First-principles data

monoclinic HfO$_{2}$, F$_{\mathrm{i}}$–H$_{\mathrm{i}}$ center, charge +1, spin 1/2, about C1 symmetry, nucleus: O with 1 F at 2.12 Å, 3 Hf at 2.17 to 2.22 Å and 1 O at 2.23 Å, with the most spin by HSE → a$_{iso}$(¹⁷O) -65.7 MHz, ¹⁷O anisotropic HFCC A$_{aniso}$ (A∥ = A$_{iso}$ + 2A_aniso) -115 MHz, C$_{Q}$(¹⁷O) -11.4 MHz, EFG asymmetry parameter η 0.20, atomic spin population (Voronoi partitioning) 0.714 electrons, net s-electron spin within the atom's projector augmented-wave sphere 0.013 electrons
α-quartz SiO$_{2}$ (P3$_{2}$21, no. 154), C$_{\mathrm{Si}}$–Cu$_{\mathrm{i}}$ center, charge 0, spin 1/2, about C2 symmetry, nucleus: O with 2 Si at 1.62 to 1.63 Å, 4.26 Å from the atom with the most spin, mean of 2 alike by HSE → a$_{iso}$(¹⁷O) -1.42 MHz, ¹⁷O anisotropic HFCC A$_{aniso}$ (A∥ = A$_{iso}$ + 2A_aniso) -0.96 MHz, C$_{Q}$(¹⁷O) -4.96 MHz, EFG asymmetry parameter η 0.32, atomic spin population (Voronoi partitioning) 0.005 electrons, net p-electron spin within the atom's projector augmented-wave sphere 0.004 electrons